Computed values

α-Al2O3 in R-3c, Ir on Al's site, charge -2, spin 1, about C3 symmetry | r2SCAN on HSE06 geometries (remark: this charge is never the stable one) | spin population summed over all Al atoms 0.01 electrons | spin population summed over all Ir atoms 1.51 electrons | spin population summed over all O atoms 0.47 electrons
wurtzite AlN in P63mc, Mg on Al's site next to a vacancy of Al, charge 0, spin 1, about Cs symmetry | r2SCAN on HSE06 geometries (remark: the ground state is unsure; may be spin-contaminated) | spin population summed over all Al atoms 0.01 electrons | spin population summed over all Mg atoms 0.00 electrons | spin population summed over all N atoms 1.99 electrons